hybrid DFT (HSE06) predicts that ZnSnCl6 in P-3 has an E_f of -0.99 eV atom⁻¹.

DFT (PBEsol) gives GdRhGa in Cmcm an E_f of -0.83 eV atom⁻¹.

DFT (r2SCAN) gives BaAl₂HfO₆ (barium aluminum hafnium oxide) in R-3 an E_f of -3.42 eV atom⁻¹.

hybrid DFT (HSE06) predicts that Hg₇Se₆Te in R3m (remark: doubtful: it includes the strain energy of another functional's geometry) has an E_f of -0.30 eV atom⁻¹.

DFT (r2SCAN) gives intermetallic Ba₂Al₇Sn in P-4m2 an E_f of -0.28 eV atom⁻¹.

SevenNet-0 (machine-learned potential) gives Na₂OsRuF₁₂ (sodium osmium ruthenium fluoride) in C2 an E_f of -2.05 eV atom⁻¹.

DFT (r2SCAN) gives intermetallic CuAuAgIn in Pmm2 (remark: doubtful: it includes the strain energy of another functional's geometry) an E_f of -0.04 eV atom⁻¹.

DFT (PBEsol) gives intermetallic TiIr₂Ni in I-4m2 an E_f of -0.52 eV atom⁻¹.

hybrid DFT (HSE06) predicts that intermetallic Ca₂Ni₂Cu in Immm has an E_f of -0.09 eV atom⁻¹.

PET-OMAD-S (machine-learned potential) gives ZrNb₂MoC₄ (zirconium niobium molybdenum carbide) in R-3m an E_f of -0.55 eV atom⁻¹.

SevenNet-0 (machine-learned potential) gives intermetallic Ta₂Hf₅ in C2/m an E_f of 0.08 eV atom⁻¹.

DFT (PBEsol) predicts that Ti₃PbO (titanium lead oxide) in Cmcm has an E_f of -1.16 eV atom⁻¹.

DFT (PBEsol) predicts that intermetallic Cu₇Sn in Fm-3m has an E_f of 0.02 eV atom⁻¹.

hybrid DFT (HSE06) gives W₂B₃ (tungsten boride) in Cmcm an E_f of -0.19 eV atom⁻¹.

PET-OMat-S (machine-learned potential) gives La₆In₂N (lanthanum indium nitride) in Fm-3m an E_f of -0.58 eV atom⁻¹.

WC predicts that intermetallic Hf₂CoIn in P4/mmm (remark: doubtful: it includes the strain energy of another functional's geometry) has an E_f of -0.27 eV atom⁻¹.

r2SCAN+SOC predicts that SnSb in Pmna (remark: doubtful: it includes the strain energy of another functional's geometry) has an E_f of 0.15 eV atom⁻¹.

optPBE-vdW gives PSnF7 in P-1 an E_f of -2.59 eV atom⁻¹.

DFT (PBEsol) predicts that intermetallic LaZnGa₂Al₄ in P4/mmm has an E_f of -0.30 eV atom⁻¹.

rev-vdW-DF2 gives MgIr₂CoC (magnesium iridium cobalt carbide) in P4/mmm an E_f of -0.06 eV atom⁻¹.

hybrid DFT (HSE06) gives intermetallic Gd₃YCd₁₂ in P-6m2 (remark: doubtful: it includes the strain energy of another functional's geometry) an E_f of -0.29 eV atom⁻¹.

DFT-LDA gives PtTe₂O₈ in C2/m (remark: doubtful: it includes the strain energy of another functional's geometry) an E_f of -0.61 eV atom⁻¹.

DFT (r2SCAN) gives InAgGeSe₄ in I-4 an E_f of -0.45 eV atom⁻¹.

PET-MAD-S 1.6 (machine-learned potential) gives Mg₂Hg₂ZnTe₅ (magnesium mercury zinc telluride) in R3m an E_f of -0.44 eV atom⁻¹.

DFT (r2SCAN) predicts that NaLiAuF₆ (sodium lithium gold fluoride) in P-31c has an E_f of -1.97 eV atom⁻¹.

DFT (PBEsol) predicts that Mo₃Te₂S₂ in C2/m has an E_f of -0.43 eV atom⁻¹.

SevenNet-l3i5 (machine-learned potential) gives intermetallic Ni₂AuAl₅ in P2 an E_f of -0.33 eV atom⁻¹.

DFT (PBEsol) gives In₆AsS₄ in Cmcm an E_f of -0.32 eV atom⁻¹.

BEEF-vdW predicts that CaPb₂NP in P4/mmm has an E_f of 0.05 eV atom⁻¹.

r2SCAN+rVV10 predicts that PtSnS₃Te in P3m1 has an E_f of -0.34 eV atom⁻¹.

r2SCAN+D3(BJ) predicts that SNF3 in Pnma has an E_f of -0.95 eV atom⁻¹.

PET-OMat-S (machine-learned potential) gives intermetallic TaRu in Imma an E_f of -0.24 eV atom⁻¹.